Calculated properties

crystal, system, functional, remark, isotropic component of the ¹⁷⁷Hf hyperfine tensor [MHz], ¹⁷⁷Hf dipolar HFC A_dip (A∥ = A_iso + 2A_dip) [MHz]
m-hafnia, "vacancy-W pair (V_O–W_Hf), charge -1, spin 3/2, on the O site with 3 Hf at a mean 2.08 Å, about C1 symmetry, nucleus: Hf with 6 O at 2.04 to 2.25 Å, 2.95 Å from the atom with the most spin", DD-PBE0 on HSE06 geometries, hardly checked against measurements for such a metal; the isotropic part lacks core polarization, -15.1, 0.55